Calculated properties

With r²SCAN with half a core hole, we obtain for an O atom (neighbours Zn at 1.94 Å (which has 4 O), Zn at 1.95 Å (5 O), Zn at 1.97 Å (4 O), In at 2.08 Å (6 O)) in In-Ga-Zn oxide (amorphous, 1:3:6 metal atomic ratio) (melt-quench model no. 2, without defects, 1 eV smearing, energy calibration from the experimental ZnO peak position) (remark: such values missed their lab check; a learned potential made the glass) an O K-edge absorption onset at a cross section of 0.25 Mb of 532.21 eV, an O K-edge XAS intensity-weighted average energy (IWAE, 528–548 eV) of 539.08 eV, a photon energy of the 1st of 2 absorption maxima at the oxygen K edge of 536.0 eV and an absorption peak position E$_{peak}$ at the O K edge (peak 2 of 2) of 539.3 eV.
Calculations on an O atom (neighbours Zn at 1.99 Å (which has 5 O), In at 2.00 Å (5 O), In at 2.05 Å (5 O)) in amorphous In-Ga-Zn oxide (In:Ga:Zn = 10:1:1) (defect-free, quenched sample 2, 1 eV broadening, energy scale calibrated to ZnO's measured peak) with r²SCAN with a full core hole (remark: such values missed their lab check; a learned potential made the glass) yield an O K-edge absorption onset at a cross section of 0.25 Mb of 531.05 eV, an O K-edge XAS intensity-weighted average energy (IWAE, 528–548 eV) of 538.70 eV, a photon energy of the 1st of 5 absorption maxima at the oxygen K edge of 532.5 eV, an absorption peak position E$_{peak}$ at the O K edge (peak 2 of 5) of 534.6 eV, an O K-edge XANES peak position (peak 3 of 5) of 536.3 eV and an energy position of peak 4 of 5 in the O K-edge X-ray absorption near-edge structure of 537.9 eV.
With r²SCAN with half a core hole, we obtain for an O atom (neighbours Ga at 1.84 Å (which has 4 O), In at 2.10 Å (6 O), In at 2.17 Å (6 O); 2.51 Å from the defect) at an O vacancy (charge 0; the missing O was bonded to 1 In and 2 Ga; nearest metals Ga at 1.5 Å, In at 1.9 Å, Ga at 2.4 Å, Ga at 2.7 Å and Ga at 3.5 Å) in a-In-Ga-O (cation ratio In:Ga = 3:1) (1 eV line broadening, absolute energy scale set by the measured peak of ZnO) (remark: such values missed their lab check; a learned potential made the glass) an O K-edge absorption onset at a cross section of 0.25 Mb of 531.04 eV, an O K-edge XAS intensity-weighted average energy (IWAE, 528–548 eV) of 539.13 eV, a photon energy of the 1st of 2 absorption maxima at the oxygen K edge of 532.6 eV and an absorption peak position E$_{peak}$ at the O K edge (peak 2 of 2) of 538.8 eV.
Calculations on an O atom (neighbours Ga at 1.81 Å (which has 4 O), Ga at 1.89 Å (5 O), In at 2.16 Å (6 O)) in a-In-Ga-O (cation ratio In:Ga = 1:1) (melt-quench model no. 3, without defects, 1 eV smearing, energy calibration from the experimental ZnO peak position) with r²SCAN with a full core hole (remark: such values missed their lab check; a learned potential made the glass) yield an O K-edge absorption onset at a cross section of 0.25 Mb of 532.61 eV, an O K-edge XAS intensity-weighted average energy (IWAE, 528–548 eV) of 538.68 eV, a photon energy of the 1st of 2 absorption maxima at the oxygen K edge of 535.7 eV and an absorption peak position E$_{peak}$ at the O K edge (peak 2 of 2) of 539.4 eV.
Calculations on an O atom (neighbours Zn at 1.93 Å (which has 4 O), In at 2.08 Å (5 O), Zn at 2.12 Å (4 O), In at 2.24 Å (6 O); 2.93 Å from the defect) at an O vacancy (charge +2; the missing O was bonded to 1 In and 3 Zn; nearest metals Zn at 2.3 Å, Zn at 2.3 Å, Zn at 2.5 Å, In at 2.5 Å and Zn at 3.0 Å) in a-In-Zn-O (cation ratio In:Zn = 1:1) (1 eV line broadening, absolute energy scale set by the measured peak of ZnO) with LAK with a full core hole on r²SCAN geometries (remark: such values missed their lab check; a learned potential made the glass) yield an O K-edge absorption onset at a cross section of 0.25 Mb of 531.26 eV, an O K-edge XAS intensity-weighted average energy (IWAE, 528–548 eV) of 538.56 eV, a photon energy of the 1st of 3 absorption maxima at the oxygen K edge of 534.3 eV, an absorption peak position E$_{peak}$ at the O K edge (peak 2 of 3) of 537.6 eV and an O K-edge XANES peak position (peak 3 of 3) of 541.5 eV.
With r²SCAN with a full core hole, we obtain for the mean spectrum of 64 random O atoms in glassy InGaZnO$_{4}$ (no defects present, broadening width 1 eV, energy scale anchored to the peak measured in ZnO) (remark: such values missed their lab check; a learned potential made the glass) an O K-edge absorption onset at a cross section of 0.25 Mb of 532.07 eV, an O K-edge XAS intensity-weighted average energy (IWAE, 528–548 eV) of 538.56 eV and an O K-edge NEXAFS peak energy (sole peak) of 534.4 eV.
Calculations on an O atom (neighbours Ga at 1.82 Å (which has 4 O), Zn at 1.89 Å (4 O), Zn at 1.94 Å (4 O)) in In-Ga-Zn oxide (amorphous, 1:1:4 metal atomic ratio) (melt-quench model no. 4, without defects, 1 eV smearing, energy calibration from the experimental ZnO peak position) with LAK with a full core hole on r²SCAN geometries (remark: such values missed their lab check; a learned potential made the glass) yield an O K-edge absorption onset at a cross section of 0.25 Mb of 532.06 eV, an O K-edge XAS intensity-weighted average energy (IWAE, 528–548 eV) of 538.73 eV, a photon energy of the 1st of 2 absorption maxima at the oxygen K edge of 536.6 eV and an absorption peak position E$_{peak}$ at the O K edge (peak 2 of 2) of 539.1 eV.
Calculations on an O atom (neighbours Zn at 1.96 Å (which has 4 O), Zn at 1.98 Å (4 O), In at 2.06 Å (5 O), Zn at 2.34 Å (5 O)) in a-In-Zn-O (cation ratio In:Zn = 1:3) (melt-quench model no. 4, without defects, 1 eV smearing, energy calibration from the experimental ZnO peak position) with LAK with a full core hole on r²SCAN geometries (remark: such values missed their lab check; a learned potential made the glass) yield an O K-edge absorption onset at a cross section of 0.25 Mb of 531.61 eV, an O K-edge XAS intensity-weighted average energy (IWAE, 528–548 eV) of 538.29 eV, a photon energy of the 1st of 3 absorption maxima at the oxygen K edge of 534.9 eV, an absorption peak position E$_{peak}$ at the O K edge (peak 2 of 3) of 538.9 eV and an O K-edge XANES peak position (peak 3 of 3) of 543.5 eV.
Calculations on an O atom (neighbours Zn at 1.89 Å (which has 4 O), In at 2.04 Å (5 O), In at 2.05 Å (5 O)) in In-Ga-Zn oxide (amorphous, 4:2:3 metal atomic ratio) (melt-quench model no. 3, without defects, 1 eV smearing, energy calibration from the experimental ZnO peak position) with LAK with a full core hole on r²SCAN geometries (remark: such values missed their lab check; a learned potential made the glass) yield an O K-edge absorption onset at a cross section of 0.25 Mb of 531.23 eV, an O K-edge XAS intensity-weighted average energy (IWAE, 528–548 eV) of 538.31 eV, a photon energy of the 1st of 4 absorption maxima at the oxygen K edge of 533.4 eV, an absorption peak position E$_{peak}$ at the O K edge (peak 2 of 4) of 535.2 eV, an O K-edge XANES peak position (peak 3 of 4) of 537.6 eV and an energy position of peak 4 of 4 in the O K-edge X-ray absorption near-edge structure of 544.3 eV.
With LAK with a full core hole on r²SCAN geometries, we obtain for the mean spectrum of 32 random O atoms in amorphous In-Ga-Zn oxide (In:Ga:Zn = 5:1:6) (defect-free, 1 eV broadening, energy scale calibrated to ZnO's measured peak) (remark: such values missed their lab check; a learned potential made the glass) an O K-edge absorption onset at a cross section of 0.25 Mb of 531.60 eV, an O K-edge XAS intensity-weighted average energy (IWAE, 528–548 eV) of 538.38 eV and an O K-edge NEXAFS peak energy (sole peak) of 534.1 eV.
With LAK with a full core hole on r²SCAN geometries, we obtain for a random O atom in glassy Ga$_{2}$O$_{3}$ (defect-free) (remark: such values missed their lab check; a learned potential made the glass) an O K-edge XAS onset energy averaged over 32 sites (at a cross section of 0.25 Mb, broadened by 1 eV, aligned to the experimental ZnO peak) of 532.85 eV, a photon energy at which the O K-edge absorption cross-section rises to 0.25 Mb (lowest of 32 sites, 1 eV broadening, calibrated on the experimental ZnO peak) of 532.23 eV, an O K-edge XANES onset energy (maximum across 32 sites, 0.25 Mb cross-section criterion, 1 eV broadening, energy scale aligned with the measured ZnO peak) of 533.77 eV, a SD (1σ) of the O K-edge XANES onset energy over 32 sites of 0.33 eV, a mean O K-edge absorption onset over the 28 sites bonded to 3 Ga (cross-section threshold 0.25 Mb, 1 eV broadening, calibrated to the measured ZnO peak) of 532.86 eV and a mean O K-edge absorption onset over the 4 sites bonded to 4 Ga (cross-section threshold 0.25 Mb, 1 eV broadening, calibrated to the measured ZnO peak) of 532.73 eV.
Calculations on an O atom (neighbours Ga at 1.86 Å (which has 4 O), Zn at 2.03 Å (4 O), Zn at 2.07 Å (4 O), In at 2.30 Å (4 O); 2.62 Å from the defect) at an O vacancy (charge 0; the missing O was bonded to 1 In, 1 Ga and 2 Zn; nearest metals Ga at 1.6 Å, In at 1.7 Å, Zn at 2.4 Å, Zn at 2.5 Å and Zn at 3.5 Å) in amorphous In-Ga-Zn oxide (In:Ga:Zn = 4:1:1) (1 eV broadening, energy scale calibrated to ZnO's measured peak) with LAK with a full core hole on r²SCAN geometries (remark: such values missed their lab check; a learned potential made the glass) yield an O K-edge absorption onset at a cross section of 0.25 Mb of 532.25 eV, an O K-edge XAS intensity-weighted average energy (IWAE, 528–548 eV) of 538.40 eV, a photon energy of the 1st of 2 absorption maxima at the oxygen K edge of 533.9 eV and an absorption peak position E$_{peak}$ at the O K edge (peak 2 of 2) of 535.8 eV.